formula  space group  theory  result
monoclinic Ca3Ni2Ga4  C2/m  DFT (r2SCAN)  elastic tensor component C44 52.6 GPa; elastic tensor component C55 19.0 GPa; elastic tensor component C66 34.8 GPa; elastic tensor component C15 -7.0 GPa; elastic tensor component C25 11.3 GPa; elastic tensor component C35 -7.1 GPa
cubic Sc6In2ON  Fm-3m  DFT (r2SCAN)  elastic tensor component C11 208 GPa; elastic tensor component C12 58.5 GPa; elastic tensor component C44 83.8 GPa
Ta5VMn4  P4/mmm  DFT (r2SCAN)  elastic tensor component C11 445 GPa; elastic tensor component C12 134 GPa; elastic tensor component C13 127 GPa; elastic tensor component C33 403 GPa; elastic tensor component C44 96.5 GPa; elastic tensor component C66 91.7 GPa
orthorhombic ZrNbP  Pnma  DFT (r2SCAN)  elastic tensor component C11 316 GPa; elastic tensor component C12 141 GPa; elastic tensor component C13 87.3 GPa; elastic tensor component C22 286 GPa; elastic tensor component C23 113 GPa; elastic tensor component C33 336 GPa
V2Co3Ga  Cmmm  DFT (r2SCAN)  elastic tensor component C11 363 GPa; elastic tensor component C12 89.1 GPa; elastic tensor component C13 133 GPa; elastic tensor component C22 354 GPa; elastic tensor component C23 150 GPa; elastic tensor component C33 296 GPa
triclinic SrMgFe(PO4)2  P-1  r2SCAN+U  elastic tensor component C11 161 GPa; elastic tensor component C12 70.7 GPa; elastic tensor component C13 59.4 GPa; elastic tensor component C22 114 GPa; elastic tensor component C23 70.7 GPa; elastic tensor component C33 148 GPa
monoclinic LiBa2GaS4  P21/m  r2SCAN+rVV10  elastic tensor component C11 89.8 GPa; elastic tensor component C12 28.2 GPa; elastic tensor component C13 35.8 GPa; elastic tensor component C22 76.0 GPa; elastic tensor component C23 21.4 GPa; elastic tensor component C33 93.9 GPa
Pt2Te  P63/mmc  DFT (r2SCAN)  elastic tensor component C11 215 GPa; elastic tensor component C12 135 GPa; elastic tensor component C13 138 GPa; elastic tensor component C33 211 GPa; elastic tensor component C44 61.1 GPa
monoclinic Nb2PdSe2S4  C2/m  r2SCAN+rVV10  elastic tensor component C44 27.6 GPa; elastic tensor component C55 17.5 GPa; elastic tensor component C66 8.1 GPa; elastic tensor component C15 3.5 GPa; elastic tensor component C25 4.5 GPa; elastic tensor component C35 20.8 GPa
monoclinic La6SbAs3Te2  C2/m  r2SCAN+rVV10  elastic tensor component C44 67.6 GPa; elastic tensor component C55 31.5 GPa; elastic tensor component C66 26.8 GPa; elastic tensor component C15 19.0 GPa; elastic tensor component C25 -10.8 GPa; elastic tensor component C35 -8.6 GPa
orthorhombic NaEuAsS4  Ama2  DFT (r2SCAN)  elastic tensor component C44 17.7 GPa; elastic tensor component C55 17.6 GPa; elastic tensor component C66 15.3 GPa
CuAu3Ga  P-1  DFT (r2SCAN)  elastic tensor component C44 35.7 GPa; elastic tensor component C55 33.7 GPa; elastic tensor component C66 12.1 GPa; elastic tensor component C14 0.2 GPa; elastic tensor component C15 7.8 GPa; elastic tensor component C16 -10.3 GPa